Calculated properties

crystal & case & functional & remark & segregation energy relative to a substitutional site in bulk Ag (negative = favorable segregation) [eV] \\
\hline
S at the Σ9 (221)[1-10] symmetric tilt grain boundary in fcc Ag & substituting for Ag 3.9 Å from the boundary plane, one solute atom per 0.76 nm² & r2SCAN meta-GGA & this method missed its lab check & 0.03 \\